* tetragonal LaScAl2O6 [I-42m]: optB86b-vdW harmonic average of the effective mass of holes over crystal directions 1.048 m_0
* rhombohedral Mg2GeHfO6 [R3]: PBEsol (remark: doubtful) harmonic average of the effective mass of holes over crystal directions 1.674 m_0
* 6H-SiC [P63mc], +4.5% biaxial strain in the (0001) plane, other dimensions held: GFN1-xTB (tight binding) harmonic average of the effective mass of holes over crystal directions 0.748 m_0, energy relative to the unstrained structure 67.47 meV/atom, average in-plane stress (σxx + σyy)/2 (tensile > 0) 19.30 GPa [observed: unstrained SiC (6H, P63mc): hole mass 1 m_e]
* orthorhombic TaMo2ReS8 [Imm2]: PBE+D3(BJ) harmonic average of the effective mass of holes over crystal directions 0.709 m_0
* monoclinic Sc4GaB2N7 [Cm]: PBE (remark: doubtful) harmonic average of the effective mass of holes over crystal directions 0.754 m_0
* tetragonal perovskite PbTiO3, under 4 GPa: PBE harmonic average of the effective mass of holes over crystal directions 0.487 m_0
* monoclinic Cs2LaYZn2Te6 [C2/m], uniaxial strain ∥ [001]: +2%: PBE harmonic average of the effective mass of holes over crystal directions 0.428 m_0, energy relative to the unstrained structure 2.137 meV/atom, axial stress under uniaxial loading (tensile positive) 0.883 GPa
* AlB7N8 [Imm2], at 4 GPa: PBE+D3(BJ) (remark: doubtful) harmonic average of the effective mass of holes over crystal directions 1.292 m_0